Calculated properties

DFT-PBE run on Al2Ga in P-3m1, under uniaxial strain of -1.5% in the [0001] direction (remark: without LO-TO splitting) finished: highest zone-center phonon = 271 cm-1
DFT-PBEsol run on Ru2ThGe2 in I4/mmm, under uniaxial strain of +1.6% in the [110] direction (remark: without LO-TO splitting) finished: highest zone-center phonon = 288 cm-1
DFT (LDA) run on GaIn3Sb4 in P-43m (remark: without LO-TO splitting) finished: highest zone-center phonon = 197 cm-1
vdW-DF-C09 run on 1T-vanadium(IV) telluride in P-3m1 (remark: without LO-TO splitting) finished: highest zone-center phonon = 263 cm-1
PET-OMat-S (machine-learned potential) run on Ti2Hf2VN5 in I4mm (remark: without LO-TO splitting) finished: highest zone-center phonon = 618 cm-1
EAM (force field) run on Al2TiAg in P-6m2 (remark: doubtful: it relaxed to a cell whose proportions differ from the given one's by over 8%; without LO-TO splitting) finished: highest zone-center phonon = 268 cm-1
MACE-MPA-0 (machine-learned potential) run on SnAl2BaO6 in I-42m (remark: without LO-TO splitting) finished: highest zone-center phonon = 657 cm-1
PET-OMat-S (machine-learned potential) run on ZrHfN2 in P-6m2 (remark: without LO-TO splitting) finished: highest zone-center phonon = 626 cm-1